Formula  Space group  Case  Functional  Remark  Result
TiSi (titanium silicide)  Pnma, No. 62  stoichiometric compound  RPBE + transition-state theory with r2SCAN vibrations  the same calculation in r2SCAN missed its lab check on diffusion in compounds; leaves out a mechanism that could be faster; a lower path may exist  activation energy for net-transport (non-tracer) diffusion of Si along the c axis at 300 °C 4.72 eV; log₁₀ of the c-axis Si diffusivity for net mass transport (not the tracer diffusivity) in cm²/s at 100 °C -63.4; log₁₀ of the c-axis Si diffusivity for net mass transport (not the tracer diffusivity) in cm²/s at 300 °C -41.2; log₁₀ of the c-axis Si diffusivity for net mass transport (not the tracer diffusivity) in cm²/s at 400 °C -35.0
ScSi (scandium silicide)  Cmcm, No. 63  Si-rich by 0.2 at.%  r2SCAN + transition-state theory with r2SCAN vibrations  this method missed its lab check on diffusion in compounds; a lower path may exist  -d ln D/d(1/kBT) at 300 °C, D being the net-transport (not tracer) diffusivity of Si along a 2.13 eV; log10 of the mass-transport (non-tracer) diffusion coefficient of Si along the a axis in cm²/s at 100 °C -34.8; log10 of the mass-transport (non-tracer) diffusion coefficient of Si along the a axis in cm²/s at 300 °C -24.8; log10 of the mass-transport (non-tracer) diffusion coefficient of Si along the a axis in cm²/s at 400 °C -22.0; pre-exponential factor of the net-transport (not tracer) diffusion coefficient of Si along a 9e-07 cm²/s; activation volume ΔV* of the net-transport diffusion coefficient of Si along a (not the tracer coefficient) 1.29 atomic volumes
LuSi (lutetium silicide)  Cmcm, No. 63  Lu-rich by 0.2 at.%  r2SCAN + transition-state theory with r2SCAN vibrations  this method missed its lab check on diffusion in compounds; a lower path may exist  -d ln D/d(1/kBT) at 300 °C, D being the net-transport (not tracer) diffusivity of Si along a 3.54 eV; log10 of the mass-transport (non-tracer) diffusion coefficient of Si along the a axis in cm²/s at 100 °C -50.0; log10 of the mass-transport (non-tracer) diffusion coefficient of Si along the a axis in cm²/s at 300 °C -33.3; log10 of the mass-transport (non-tracer) diffusion coefficient of Si along the a axis in cm²/s at 400 °C -28.7; pre-exponential factor of the net-transport (not tracer) diffusion coefficient of Si along a 0.006 cm²/s; activation volume ΔV* of the net-transport diffusion coefficient of Si along a (not the tracer coefficient) 0.98 atomic volumes
CaSi (calcium silicide)  Cmcm, No. 63  Ca-rich by 0.2 at.%  r2SCAN + transition-state theory with r2SCAN vibrations  this method missed its lab check on diffusion in compounds; a lower path may exist; uses lower magnetic states in which it wasn't relaxed  diffusion activation energy Q of Si along [010] for net transport, not tracer diffusion, at 300 °C 2.62 eV; base-10 logarithm of the net-transport diffusion coefficient of silicon along [010], as distinct from its tracer value, in cm²/s at 100 °C -40.8; base-10 logarithm of the net-transport diffusion coefficient of silicon along [010], as distinct from its tracer value, in cm²/s at 300 °C -27.6; base-10 logarithm of the net-transport diffusion coefficient of silicon along [010], as distinct from its tracer value, in cm²/s at 400 °C -24.3; pre-exponential factor of the net-transport (non-tracer) diffusion coefficient of Si along the b axis 2e-05 cm²/s; Va of D_Si parallel to the b-axis (net-transport diffusivity, not tracer) 0.41 atomic volumes
W5Si3 (tungsten silicide)  I4/mcm, No. 140  stoichiometric compound  RPBE + transition-state theory with r2SCAN vibrations  the same calculation in r2SCAN missed its lab check on diffusion in compounds; leaves out a mechanism that could be faster; a lower path may exist  Ea(Si, ⊥ c, 300 °C) for net transport, non-tracer 6.03 eV; log10 of the mass-transport (not tracer) diffusion coefficient of Si in cm²/s at 100 °C in the basal plane -78.5; log10 of the mass-transport (not tracer) diffusion coefficient of Si in cm²/s at 300 °C in the basal plane -50.3; log10 of the mass-transport (not tracer) diffusion coefficient of Si in cm²/s at 400 °C in the basal plane -42.4
ZrSi (zirconium silicide)  Cmcm, No. 63  stoichiometric compound  PBEsol + transition-state theory with r2SCAN vibrations  the same calculation in r2SCAN missed its lab check on diffusion in compounds; a lower path may exist  diffusion activation energy Q of Si along [010] for net transport, not tracer diffusion, at 300 °C 7.09 eV; base-10 logarithm of the net-transport diffusion coefficient of silicon along [010], as distinct from its tracer value, in cm²/s at 100 °C -93.1; base-10 logarithm of the net-transport diffusion coefficient of silicon along [010], as distinct from its tracer value, in cm²/s at 300 °C -59.7; base-10 logarithm of the net-transport diffusion coefficient of silicon along [010], as distinct from its tracer value, in cm²/s at 400 °C -50.4
RhSi (rhodium silicide)  P2_13, No. 198  Si-rich by 0.2 at.%  PBEsol + transition-state theory with r2SCAN vibrations  the same calculation in r2SCAN missed its lab check on diffusion in compounds; a lower path may exist  activation energy for net-transport (not tracer) diffusion of Si at 300 °C 3.44 eV; log10 of the mass-transport (non-tracer) diffusion coefficient of Si in cm²/s at 100 °C -44.3; log10 of the mass-transport (non-tracer) diffusion coefficient of Si in cm²/s at 300 °C -28.1; log10 of the mass-transport (non-tracer) diffusion coefficient of Si in cm²/s at 400 °C -23.6
IrSi (iridium silicide)  Pnma, No. 62  Ir-rich by 0.2 at.%  r2SCAN + transition-state theory with r2SCAN vibrations  this method missed its lab check on diffusion in compounds; the perfect crystal would probably distort at 0 K; the crystal distorts easily, so it may depend on the cell; may not be converged with the cell's size; a lower path may exist  diffusion activation energy Q of Si along [010] for net transport, not tracer diffusion, at 300 °C 1.21 eV; base-10 logarithm of the net-transport diffusion coefficient of silicon along [010], as distinct from its tracer value, in cm²/s at 100 °C -22.7; base-10 logarithm of the net-transport diffusion coefficient of silicon along [010], as distinct from its tracer value, in cm²/s at 300 °C -17.0; base-10 logarithm of the net-transport diffusion coefficient of silicon along [010], as distinct from its tracer value, in cm²/s at 400 °C -15.4; pre-exponential factor of the net-transport (non-tracer) diffusion coefficient of Si along the b axis 5e-07 cm²/s; Va of D_Si parallel to the b-axis (net-transport diffusivity, not tracer) 0.78 atomic volumes
PdSi (palladium silicide)  Pnma, No. 62  Si-rich by 0.2 at.%  PBEsol + transition-state theory with r2SCAN vibrations  the same calculation in r2SCAN missed its lab check on diffusion in compounds; a lower path may exist  diffusion activation energy Q of Si along [010] for net transport, not tracer diffusion, at 300 °C 1.35 eV; base-10 logarithm of the net-transport diffusion coefficient of silicon along [010], as distinct from its tracer value, in cm²/s at 100 °C -25.8; base-10 logarithm of the net-transport diffusion coefficient of silicon along [010], as distinct from its tracer value, in cm²/s at 300 °C -19.4; base-10 logarithm of the net-transport diffusion coefficient of silicon along [010], as distinct from its tracer value, in cm²/s at 400 °C -17.6
ZrSi2 (zirconium silicide)  Cmcm, No. 63  stoichiometric compound  PBEsol + transition-state theory with r2SCAN vibrations  the same calculation in r2SCAN missed its lab check on diffusion in compounds; a lower path may exist  diffusion activation energy Q of Si along [010] for net transport, not tracer diffusion, at 300 °C 2.89 eV; base-10 logarithm of the net-transport diffusion coefficient of silicon along [010], as distinct from its tracer value, in cm²/s at 100 °C -39.5; base-10 logarithm of the net-transport diffusion coefficient of silicon along [010], as distinct from its tracer value, in cm²/s at 300 °C -25.8; base-10 logarithm of the net-transport diffusion coefficient of silicon along [010], as distinct from its tracer value, in cm²/s at 400 °C -22.1
Pt2Si (platinum silicide)  I4/mmm, No. 139  Si-rich by 0.2 at.%  r2SCAN + transition-state theory with r2SCAN vibrations  this method missed its lab check on diffusion in compounds; a lower path may exist  Ea(Si, ⊥ c, 300 °C) for net transport, non-tracer 0.74 eV; log10 of the mass-transport (not tracer) diffusion coefficient of Si in cm²/s at 100 °C in the basal plane -16.2; log10 of the mass-transport (not tracer) diffusion coefficient of Si in cm²/s at 300 °C in the basal plane -12.6; log10 of the mass-transport (not tracer) diffusion coefficient of Si in cm²/s at 400 °C in the basal plane -11.7; D0,⟂c(Si), net-transport diffusion coefficient, not tracer 7e-07 cm²/s; activation volume of the non-tracer, net-transport diffusivity of Si within the ab plane 0.43 atomic volumes
YSi (yttrium silicide)  Cmcm, No. 63  Y-rich by 0.2 at.%  r2SCAN + transition-state theory with r2SCAN vibrations  this method missed its lab check on diffusion in compounds; a lower path may exist  -d ln D/d(1/kBT) at 300 °C, D being the net-transport (not tracer) diffusivity of Si along a 3.47 eV; log10 of the mass-transport (non-tracer) diffusion coefficient of Si along the a axis in cm²/s at 100 °C -49.0; log10 of the mass-transport (non-tracer) diffusion coefficient of Si along the a axis in cm²/s at 300 °C -32.6; log10 of the mass-transport (non-tracer) diffusion coefficient of Si along the a axis in cm²/s at 400 °C -28.1; pre-exponential factor of the net-transport (not tracer) diffusion coefficient of Si along a 0.008 cm²/s; activation volume ΔV* of the net-transport diffusion coefficient of Si along a (not the tracer coefficient) 0.96 atomic volumes